* orthorhombic BaGeOF4 in Pbcm, orthorhombic, mobile holes (h⁺): r2SCAN + SOC max. power factor/τ (T = 300 K) 21 ×10¹⁰ W/(m K² s), max. power factor/τ (T = 600 K) 29 ×10¹⁰ W/(m K² s), max. power factor/τ (T = 900 K) 33 ×10¹⁰ W/(m K² s)